Relaxed structures from a DFT study of these cases:
- the reaction Zn(CF3COO)* + F* + CF3COOH(g) → Zn(CF3COO)2* + HF(g) at a top Zn atom (originally bonded to 5 F) on ZnF2(110)
- the reaction Zn(CF3COO)2* → Zn vacancy + Zn(CF3COO)2(g) at a top Zn atom (originally bonded to 5 F) on ZnF2(110)
- the reaction Zn* + 2 F* → Zn vacancy + ZnF2(g) at a top Zn atom (originally bonded to 5 F) on ZnF2(110)
- the reaction Zn* + 2 F* + 2 CF3COOH(g) → Zn vacancy + Zn(CF3COO)2(g) + 2 HF(g) at a top Zn atom (originally bonded to 5 F) on ZnF2(110)
- the vacancy left by removing a top Zn atom (originally bonded to 5 F) and 2 F on ZnF2(110)
- the etch reaction ZnF2(s) + 2 CF3COOH(g) → Zn(CF3COO)2(g) + 2 HF(g) of bulk ZnF2 (P42/mnm)
- a top Zn atom (originally bonded to 5 F) carrying 1 CF3COO (the surface has 1 F fewer) on ZnF2(110)
- a top Zn atom (originally bonded to 5 F) carrying 2 CF3COO (the surface has 2 F fewer) on ZnF2(110)

They can include metastable forms and reference structures, such as a clean host or a free molecule. Learned potentials proposed many of the starting structures, and made any amorphous part.

A slab (C4F100O4Zn48), relaxed in r2SCAN+rVV10 with the first 40 atoms held:
156
Lattice="13.2354 0 0 6.6177 12.4841 0 0 0 30" pbc="T T F"
F 0.038 0 6
F 6.654 0 6
F 6.655 3.121 6
F 13.273 3.121 6
F 6.655 6.242 6
F 13.272 6.242 6
F 6.656 9.364 6
F 13.272 9.363 6
F 4.474 1.561 6.997
F 11.092 1.561 6.997
F 4.474 4.682 6.997
F 11.091 4.682 6.997
F 4.474 7.803 6.997
F 11.091 7.803 6.997
F 11.091 10.924 6.997
F 17.709 10.924 6.997
Zn 6.56 1.561 7.133
Zn 13.178 1.561 7.133
Zn 6.56 4.682 7.133
Zn 13.178 4.682 7.133
Zn 6.56 7.803 7.133
Zn 13.178 7.803 7.133
Zn 6.56 10.924 7.133
Zn 13.178 10.924 7.133
F 2.024 1.561 7.246
F 8.642 1.561 7.245
F 8.642 4.682 7.246
F 15.259 4.682 7.246
F 8.642 7.803 7.246
F 15.259 7.803 7.245
F 8.642 10.924 7.246
F 15.259 10.924 7.246
Zn 3.267 0 7.312
Zn 9.885 0 7.311
Zn 3.267 3.121 7.311
Zn 9.884 3.121 7.311
Zn 9.884 6.242 7.312
Zn 16.502 6.242 7.311
Zn 9.884 9.363 7.312
Zn 16.502 9.363 7.311
F 13.072 3.129 8.548
F 13.073 6.244 8.549
F 6.455 3.126 8.559
F 6.458 6.246 8.56
F 6.458 9.36 8.561
F 13.073 9.358 8.551
F 13.064 12.481 8.556
F 19.685 12.48 8.556
F 3.422 3.134 9.259
F 10.047 3.15 9.261
F 3.413 6.24 9.264
F 10.039 6.26 9.292
F 10.028 9.341 9.291
F 16.653 9.359 9.263
F 10.041 12.46 9.259
F 16.667 12.48 9.257
F 1.325 1.553 10.376
F 7.94 1.555 10.393
F 7.948 4.687 10.425
F 14.562 4.687 10.429
F 7.956 7.8 10.447
F 14.562 7.798 10.425
F 7.939 10.92 10.437
F 14.567 10.938 10.393
Zn 3.315 1.56 10.521
Zn 9.928 1.561 10.524
Zn 13.247 3.11 10.53
Zn 13.244 6.242 10.528
Zn 13.249 9.377 10.53
Zn 6.617 0.005 10.558
Zn 6.635 3.124 10.56
Zn 3.323 4.685 10.563
Zn 9.937 4.707 10.599
Zn 6.64 6.242 10.559
Zn 16.555 7.802 10.553
Zn 6.631 9.355 10.556
Zn 9.925 10.904 10.586
Zn 16.552 10.925 10.553
Zn 6.621 12.482 10.554
F 5.303 1.57 10.683
F 11.917 1.565 10.675
F 5.309 4.689 10.698
F 11.936 4.686 10.704
F 5.305 7.792 10.693
Zn 9.941 7.8 10.657
F 11.939 7.802 10.711
F 11.918 10.921 10.695
F 18.538 10.913 10.691
F 3.196 0.033 11.816
F 3.183 3.116 11.832
F 9.774 3.091 11.81
F 16.423 9.365 11.842
F 16.448 12.482 11.843
F 9.801 6.231 11.942
F 16.438 6.249 11.853
F 9.805 9.381 11.934
F 13.495 3.06 12.521
F 13.496 9.418 12.517
F 0.155 0.014 12.55
F 6.832 0.023 12.554
F 6.809 3.122 12.559
F 6.834 6.248 12.57
F 13.474 6.234 12.562
F 6.792 9.322 12.554
F 11.301 4.533 13.583
F 11.269 7.83 13.566
Zn 3.339 0.07 13.768
F 11.237 1.54 13.849
F 4.605 1.594 13.847
Zn 3.344 3.142 13.783
Zn 9.961 3.072 13.755
Zn 13.325 4.628 13.831
F 4.592 4.658 13.782
Zn 3.405 6.247 13.804
F 4.572 7.846 13.83
Zn 13.295 7.841 13.823
Zn 16.557 9.366 13.791
F 17.847 10.903 13.85
F 11.292 11.077 13.764
Zn 16.618 12.462 13.793
Zn 10.116 6.162 13.938
Zn 10.159 9.472 13.897
Zn 6.69 1.57 13.987
Zn 13.297 1.554 14.009
Zn 6.713 4.679 13.998
Zn 6.655 7.773 13.96
Zn 6.715 10.923 13.953
F 8.772 11.015 13.996
Zn 13.323 10.961 13.995
F 8.781 1.515 14.128
F 8.796 4.61 14.132
F 15.369 4.726 14.134
F 15.348 7.776 14.128
F 2.14 1.616 14.162
F 15.39 10.912 14.17
O 8.718 7.553 14.6
F 13.091 9.331 15.042
F 6.622 0.021 15.139
F 6.586 3.124 15.126
F 13.182 3.17 15.094
F 6.288 6.223 15.079
F 6.642 9.354 15.088
F 19.814 12.471 15.117
O 13.087 6.234 15.179
C 9.04 8.079 15.736
O 10.933 6.135 15.811
O 9.768 9.07 15.821
C 12.148 6.187 16.037
F 8.367 6.116 16.908
C 8.519 7.429 17.047
F 7.344 7.966 17.377
C 12.587 6.242 17.521
F 13.779 5.668 17.688
F 12.679 7.529 17.883
F 9.385 7.661 18.032
F 11.704 5.637 18.308

A slab (C4F100O4Zn48), relaxed in r2SCAN+rVV10 with the first 40 atoms held:
156
Lattice="13.2354 0 0 6.6177 12.4841 0 0 0 30" pbc="T T F"
F 0.038 0 6
F 6.654 0 6
F 6.655 3.121 6
F 13.273 3.121 6
F 6.655 6.242 6
F 13.272 6.242 6
F 6.656 9.364 6
F 13.272 9.363 6
F 4.474 1.561 6.997
F 11.092 1.561 6.997
F 4.474 4.682 6.997
F 11.091 4.682 6.997
F 4.474 7.803 6.997
F 11.091 7.803 6.997
F 11.091 10.924 6.997
F 17.709 10.924 6.997
Zn 6.56 1.561 7.133
Zn 13.178 1.561 7.133
Zn 6.56 4.682 7.133
Zn 13.178 4.682 7.133
Zn 6.56 7.803 7.133
Zn 13.178 7.803 7.133
Zn 6.56 10.924 7.133
Zn 13.178 10.924 7.133
F 2.024 1.561 7.246
F 8.642 1.561 7.245
F 8.642 4.682 7.246
F 15.259 4.682 7.246
F 8.642 7.803 7.246
F 15.259 7.803 7.245
F 8.642 10.924 7.246
F 15.259 10.924 7.246
Zn 3.267 0 7.312
Zn 9.885 0 7.311
Zn 3.267 3.121 7.311
Zn 9.884 3.121 7.311
Zn 9.884 6.242 7.312
Zn 16.502 6.242 7.311
Zn 9.884 9.363 7.312
Zn 16.502 9.363 7.311
F 13.072 3.129 8.548
F 13.072 6.244 8.549
F 6.455 3.126 8.559
F 6.458 6.246 8.56
F 6.458 9.359 8.56
F 13.072 9.358 8.551
F 13.064 12.481 8.556
F 19.685 12.48 8.555
F 3.422 3.134 9.258
F 10.046 3.15 9.261
F 3.413 6.24 9.264
F 10.039 6.261 9.293
F 10.029 9.34 9.292
F 16.654 9.359 9.263
F 10.042 12.46 9.259
F 16.667 12.481 9.257
F 1.325 1.553 10.375
F 7.94 1.554 10.393
F 7.948 4.687 10.426
F 14.563 4.688 10.427
F 7.956 7.799 10.448
F 14.562 7.798 10.425
F 7.94 10.919 10.436
F 14.567 10.938 10.392
Zn 3.315 1.56 10.521
Zn 9.928 1.562 10.525
Zn 13.247 3.111 10.53
Zn 13.244 6.242 10.528
Zn 13.249 9.377 10.528
Zn 6.617 0.005 10.558
Zn 6.635 3.123 10.56
Zn 3.324 4.685 10.564
Zn 9.937 4.707 10.6
Zn 6.64 6.241 10.559
Zn 16.555 7.801 10.553
Zn 6.631 9.355 10.555
Zn 9.925 10.903 10.586
Zn 16.552 10.925 10.551
Zn 6.621 12.482 10.552
F 5.304 1.57 10.683
F 11.918 1.565 10.675
F 5.309 4.688 10.698
F 11.936 4.686 10.704
F 5.305 7.791 10.693
Zn 9.942 7.799 10.659
F 11.939 7.802 10.712
F 11.919 10.921 10.696
F 18.539 10.913 10.69
F 3.196 0.032 11.816
F 3.182 3.115 11.833
F 9.775 3.091 11.811
F 16.423 9.365 11.841
F 16.448 12.481 11.842
F 9.801 6.231 11.945
F 16.438 6.249 11.853
F 9.806 9.38 11.936
F 0.157 0.012 12.547
F 13.497 3.062 12.519
F 13.499 9.42 12.515
F 6.833 0.023 12.553
F 6.811 3.122 12.559
F 6.834 6.245 12.57
F 13.474 6.234 12.562
F 6.792 9.321 12.554
F 11.301 4.533 13.582
F 11.269 7.828 13.571
Zn 3.342 0.069 13.767
F 11.238 1.539 13.847
F 4.607 1.595 13.846
Zn 3.343 3.141 13.783
Zn 9.962 3.071 13.757
Zn 13.323 4.629 13.834
F 4.591 4.657 13.782
Zn 3.404 6.245 13.805
F 4.572 7.844 13.827
Zn 13.298 7.843 13.819
Zn 16.559 9.365 13.789
F 17.848 10.901 13.849
F 11.294 11.075 13.765
Zn 16.62 12.462 13.793
Zn 10.117 6.161 13.943
Zn 10.16 9.471 13.9
Zn 6.691 1.57 13.987
Zn 13.299 1.551 14.003
Zn 6.713 4.678 13.998
Zn 6.654 7.771 13.959
Zn 6.716 10.921 13.952
F 8.773 11.014 13.996
Zn 13.325 10.962 13.993
F 8.782 1.515 14.128
F 8.798 4.609 14.136
F 15.368 4.726 14.136
F 15.35 7.777 14.128
F 2.141 1.614 14.161
F 15.392 10.912 14.17
O 8.715 7.55 14.6
F 13.09 9.331 15.038
F 6.624 0.02 15.139
F 6.587 3.124 15.127
F 13.186 3.164 15.089
F 6.287 6.222 15.079
F 6.642 9.352 15.087
F 19.815 12.469 15.114
O 13.088 6.235 15.178
C 9.032 8.078 15.736
O 10.937 6.141 15.819
O 9.761 9.069 15.823
C 12.152 6.213 16.04
F 8.369 6.117 16.914
C 8.504 7.433 17.047
F 7.321 7.957 17.364
C 12.603 6.331 17.517
F 13.762 5.699 17.708
F 12.773 7.629 17.8
F 9.358 7.68 18.039
F 11.696 5.827 18.345

A slab (C4F100O4Zn48), relaxed in r2SCAN+rVV10 with the first 40 atoms held:
156
Lattice="13.2354 0 0 6.6177 12.4841 0 0 0 30" pbc="T T F"
F 0.038 0 6
F 6.654 0 6
F 6.655 3.121 6
F 13.273 3.121 6
F 6.655 6.242 6
F 13.272 6.242 6
F 6.656 9.364 6
F 13.272 9.363 6
F 4.474 1.561 6.997
F 11.092 1.561 6.997
F 4.474 4.682 6.997
F 11.091 4.682 6.997
F 4.474 7.803 6.997
F 11.091 7.803 6.997
F 11.091 10.924 6.997
F 17.709 10.924 6.997
Zn 6.56 1.561 7.133
Zn 13.178 1.561 7.133
Zn 6.56 4.682 7.133
Zn 13.178 4.682 7.133
Zn 6.56 7.803 7.133
Zn 13.178 7.803 7.133
Zn 6.56 10.924 7.133
Zn 13.178 10.924 7.133
F 2.024 1.561 7.246
F 8.642 1.561 7.245
F 8.642 4.682 7.246
F 15.259 4.682 7.246
F 8.642 7.803 7.246
F 15.259 7.803 7.245
F 8.642 10.924 7.246
F 15.259 10.924 7.246
Zn 3.267 0 7.312
Zn 9.885 0 7.311
Zn 3.267 3.121 7.311
Zn 9.884 3.121 7.311
Zn 9.884 6.242 7.312
Zn 16.502 6.242 7.311
Zn 9.884 9.363 7.312
Zn 16.502 9.363 7.311
F 6.498 0.006 8.558
F 13.113 0.002 8.556
F 6.486 3.131 8.556
F 13.102 3.123 8.559
F 6.488 6.24 8.556
F 13.104 6.241 8.558
F 6.484 9.352 8.552
F 13.107 9.36 8.559
F 3.328 0.006 9.261
F 9.949 0.023 9.262
F 3.339 3.126 9.267
F 9.929 3.145 9.293
F 3.342 6.244 9.269
F 9.912 6.226 9.297
F 9.937 9.332 9.265
F 16.574 9.351 9.263
F 1.292 1.577 10.526
F 7.913 1.567 10.542
Zn 6.567 3.107 10.542
F 14.522 4.692 10.534
Zn 6.568 6.243 10.543
F 14.521 7.793 10.543
Zn 6.571 9.376 10.541
F 7.912 10.919 10.505
Zn 9.903 10.924 10.53
F 14.526 10.91 10.515
Zn 16.514 10.924 10.53
Zn 13.208 0.003 10.564
F 5.258 1.542 10.571
Zn 3.276 1.561 10.561
Zn 9.907 1.578 10.588
F 11.892 1.556 10.606
Zn 13.184 3.129 10.561
Zn 3.271 4.683 10.559
F 5.263 4.684 10.601
F 7.894 4.685 10.599
F 11.872 4.683 10.595
Zn 13.176 6.242 10.566
F 5.262 7.802 10.604
F 7.895 7.796 10.584
Zn 9.892 7.778 10.612
F 11.88 7.802 10.588
Zn 16.505 7.8 10.57
Zn 13.186 9.361 10.568
F 11.888 10.932 10.575
F 18.499 10.939 10.561
Zn 13.21 12.48 10.569
Zn 9.885 4.686 10.665
F 9.935 9.4 11.826
F 16.527 9.368 11.849
F 16.489 12.453 11.831
F 3.249 0.003 11.855
F 3.287 3.122 11.86
F 9.956 3.097 11.936
F 16.505 6.235 11.867
F 9.968 6.254 11.958
F 6.49 3.052 12.538
F 6.5 9.438 12.541
F 13.199 3.168 12.567
F 13.14 6.232 12.584
F 6.482 6.254 12.583
F 13.192 9.354 12.576
F 6.64 12.475 12.567
F 13.192 12.46 12.573
F 8.611 4.638 13.623
F 8.582 7.96 13.675
Zn 3.26 0.022 13.811
Zn 3.317 3.12 13.813
Zn 6.594 4.64 13.844
Zn 16.47 6.239 13.825
Zn 16.536 9.345 13.805
Zn 9.932 9.412 13.78
Zn 16.546 12.42 13.787
F 8.609 1.406 13.935
F 11.133 1.48 13.885
Zn 9.749 3.013 13.917
F 15.297 7.831 13.923
Zn 6.565 7.859 13.856
Zn 6.575 1.527 14.03
F 2.044 1.58 13.994
Zn 13.184 1.562 13.97
F 15.318 4.64 13.971
Zn 13.234 4.714 13.985
Zn 9.749 6.317 13.972
Zn 13.176 7.811 14.025
Zn 6.608 10.931 14.04
F 8.67 10.941 14.038
Zn 13.215 10.921 14.009
F 15.294 10.892 14.01
F 17.769 10.873 14.046
F 11.133 10.973 13.992
F 4.51 1.573 14.067
F 4.545 4.713 14.057
F 4.527 7.756 14.063
F 11.095 7.859 14.082
O 11.154 4.932 14.602
F 13.204 0.018 15.146
F 13.183 3.13 15.107
F 6.712 3.162 15.086
F 13.542 6.265 15.116
F 6.624 9.313 15.129
O 6.773 6.248 15.212
F 13.206 9.369 15.155
F 13.167 12.465 15.172
C 10.858 4.407 15.748
O 10.162 3.395 15.845
O 8.927 6.321 15.848
C 7.711 6.283 16.071
F 11.478 6.401 16.901
C 11.367 5.084 17.051
F 12.559 4.586 17.379
C 7.269 6.235 17.554
F 6.087 6.83 17.72
F 7.153 4.95 17.917
F 10.514 4.835 18.042
F 8.161 6.825 18.342

A slab (C4F100O4Zn48), relaxed in r2SCAN+rVV10 with the first 40 atoms held:
156
Lattice="13.2354 0 0 6.6177 12.4841 0 0 0 30" pbc="T T F"
F 0.038 0 6
F 6.654 0 6
F 6.655 3.121 6
F 13.273 3.121 6
F 6.655 6.242 6
F 13.272 6.242 6
F 6.656 9.364 6
F 13.272 9.363 6
F 4.474 1.561 6.997
F 11.092 1.561 6.997
F 4.474 4.682 6.997
F 11.091 4.682 6.997
F 4.474 7.803 6.997
F 11.091 7.803 6.997
F 11.091 10.924 6.997
F 17.709 10.924 6.997
Zn 6.56 1.561 7.133
Zn 13.178 1.561 7.133
Zn 6.56 4.682 7.133
Zn 13.178 4.682 7.133
Zn 6.56 7.803 7.133
Zn 13.178 7.803 7.133
Zn 6.56 10.924 7.133
Zn 13.178 10.924 7.133
F 2.024 1.561 7.246
F 8.642 1.561 7.245
F 8.642 4.682 7.246
F 15.259 4.682 7.246
F 8.642 7.803 7.246
F 15.259 7.803 7.245
F 8.642 10.924 7.246
F 15.259 10.924 7.246
Zn 3.267 0 7.312
Zn 9.885 0 7.311
Zn 3.267 3.121 7.311
Zn 9.884 3.121 7.311
Zn 9.884 6.242 7.312
Zn 16.502 6.242 7.311
Zn 9.884 9.363 7.312
Zn 16.502 9.363 7.311
F 13.116 3.13 8.546
F 13.083 9.344 8.549
F 13.064 12.475 8.545
F 6.462 3.138 8.552
F 6.46 6.247 8.554
F 13.111 6.257 8.551
F 6.459 9.357 8.55
F 19.692 12.482 8.554
F 3.391 0.006 9.26
F 3.349 3.139 9.273
F 10.005 3.171 9.287
F 3.351 6.245 9.274
F 9.995 6.212 9.305
F 10.014 9.321 9.265
F 16.589 9.349 9.272
F 16.633 12.48 9.258
F 1.326 1.536 10.403
F 7.899 1.537 10.384
F 7.925 10.919 10.434
F 14.543 10.927 10.421
Zn 9.904 1.562 10.531
Zn 6.632 3.122 10.539
Zn 13.233 3.098 10.519
F 7.927 4.714 10.546
Zn 6.598 6.243 10.544
Zn 13.202 6.248 10.54
F 7.907 7.801 10.517
Zn 6.597 9.37 10.538
Zn 13.214 9.388 10.516
Zn 9.912 10.93 10.522
Zn 6.595 0.01 10.561
Zn 3.3 1.569 10.571
F 5.274 1.57 10.632
Zn 3.301 4.686 10.57
F 5.282 4.684 10.636
F 11.947 4.687 10.602
F 14.536 4.729 10.555
F 5.274 7.805 10.639
Zn 9.911 7.764 10.602
F 14.529 7.785 10.554
Zn 16.528 7.8 10.569
F 11.904 10.943 10.624
Zn 16.525 10.917 10.559
F 18.509 10.922 10.637
Zn 19.836 12.479 10.559
F 11.907 1.557 10.652
F 11.94 7.798 10.726
Zn 9.94 4.669 10.793
F 9.898 9.407 11.807
F 16.427 12.453 11.834
F 3.229 0.007 11.857
F 9.661 2.983 11.862
F 3.232 3.139 11.881
F 16.483 6.248 11.881
F 16.454 9.347 11.883
F 9.909 6.31 11.955
F 13.535 2.984 12.484
F 6.623 3.089 12.534
F 6.64 9.406 12.54
F 13.369 9.5 12.512
F 6.719 0.025 12.576
F 6.513 6.26 12.591
F 6.761 12.444 12.559
F 13.336 6.301 12.784
F 11.277 4.438 13.116
Zn 13.136 4.553 13.728
F 8.701 4.688 13.708
Zn 3.364 0.032 13.812
F 11.244 1.486 13.799
Zn 3.28 3.152 13.837
Zn 16.541 6.241 13.829
F 8.712 7.904 13.79
Zn 13.234 7.985 13.797
Zn 9.949 9.4 13.76
Zn 16.564 9.352 13.838
Zn 16.584 12.474 13.786
F 4.572 1.611 13.942
Zn 9.97 3.113 13.909
Zn 6.687 4.669 13.864
Zn 6.685 7.837 13.879
F 11.239 7.889 13.927
F 11.213 10.947 13.922
F 17.814 10.896 13.942
Zn 13.273 1.506 13.982
Zn 6.675 1.596 14.016
F 4.54 4.699 14.033
F 4.552 7.785 14.026
Zn 6.665 10.914 14.017
Zn 13.282 11.003 14.031
F 8.739 1.503 14.105
F 2.122 1.569 14.148
F 15.25 4.734 14.084
Zn 10.025 6.19 14.077
F 15.283 7.782 14.115
F 15.355 10.911 14.113
F 8.749 10.964 14.087
F 13.217 3.161 15.041
F 6.665 3.2 15.105
F 6.639 9.316 15.119
F 13.255 9.364 15.104
F 6.549 0.051 15.173
O 6.85 6.256 15.221
F 19.834 12.466 15.155
O 11.59 5.569 15.336
O 10.463 3.662 15.77
O 8.997 6.328 15.918
C 11.286 4.555 16.038
C 7.783 6.281 16.103
C 11.986 4.468 17.414
F 13.217 4.991 17.359
C 7.27 6.207 17.561
F 6.221 7.018 17.731
F 6.876 4.951 17.811
F 12.074 3.219 17.852
F 11.27 5.182 18.297
F 8.214 6.54 18.434
